DFT results

We ran WC on the (110) surface of V2Al3 (P4132) (9.4 Å film) and found that its electronic density of states near the Fermi level (within about 0.2 eV) is 0.840 states/eV per atom.
When the (100) surface of WRu4Al3 (I4/mmm) (6.4 Å film) is calculated with r²SCAN, the electronic density of states near the Fermi level (within about 0.2 eV) is 0.752 states/eV per atom.
When a (0001) surface slab of Ga$_{2}$Mn$_{2}$Si (ca. 10 Å thick, in the ordered crystal's own setting, outermost Ga sites occupied by In) is calculated with DFT-LDA, the electronic density of states near the Fermi level (within about 0.2 eV) is 0.791 states/eV per atom, the spin polarization near the Fermi level is 22.14 % and the highest spin magnetic moment among all atomic sites is 2.193 μ_B.
When tetragonal Ga$_{2}$AuSc$_{3}$ (P4/mmm) is calculated with SOGGA (remark: doubtful), the electronic density of states near the Fermi level (within about 0.2 eV) is 0.795 states/eV per atom.